First-principles data

Calculations on Ir₃Si (space group I4/mcm) ((110) plane strained biaxially by -3%) with r2SCAN yield an ε⊥ (normal to the (110) plane) of 2.879 %.
With PBEsol, we obtain for Ba3Tb2O5Cl2 (space group I4/mmm) (+2.4% biaxial strain in the (110) plane) an ε⊥ (normal to the (110) plane) of -1.252 %.